Calculated properties

Q: What does HSE06+SOC give for p-type conduction in barium calcium palladium oxide Ba$_{2}$CaPd$_{3}$O$_{6}$ in Fmmm?
A: The Seebeck coefficient at 600 K and a carrier concentration of 1e+18 cm⁻³ is 736 uV/K, the Seebeck coefficient at 600 K and a carrier concentration of 1e+19 cm⁻³ is 538 uV/K, the Seebeck coefficient at 600 K and a carrier concentration of 1e+20 cm⁻³ is 339 uV/K and the Seebeck coefficient at 600 K and a carrier concentration of 1e+21 cm⁻³ is 133 uV/K.

Task: estimate the r2SCAN meta-GGA result for CdZnO2 in Pna21.
Answer: average on-site IFC (Cd) 147 N/m, average on-site IFC (Zn) 172 N/m and average on-site IFC (O) 176 N/m

Task: estimate the r2SCAN meta-GGA result for monoclinic nickel diphosphide (for T = 300 K).
Answer: a-axis phonon thermal conductivity κ$_{ph}$ 34 W m⁻¹ K⁻¹, κ$_{L}$,b 50 W m⁻¹ K⁻¹ and c-axis lattice thermal conductivity 58 W m⁻¹ K⁻¹

Task: estimate the r²SCAN+U result for MnIn2F8 in C2/m.
Answer: average on-site IFC (Mn) 171 N/m, average on-site IFC (In) 310 N/m and average on-site IFC (F) 116 N/m